{"formula": "thermal ALD of PtSi on Si-terminated PtSi(011) (axes b < a < c) from Pt(PF3)4, then Si2Cl6, then H2", "case": "doses: 10 Pa for 2 s then 100 Pa for 10 s then 100 Pa for 10 s, with 5 s purges", "xc": "a mean-field microkinetic model on rev-vdW-DF2 (worse than guessing on published processes)", "remark": "this model missed its lab check; growth from the precursor alone may be false; saturation is unsure, as dense layers rebuild the surface; no growth of PtSi, with solid Pt5P2 favoured; that may be false, as this functional puts deposition too far uphill; not yet steady", "net Pt growth per cycle (200 °C) [atoms/nm²]": 0.00, "net Si growth per cycle (200 °C) [atoms/nm²]": 0.00}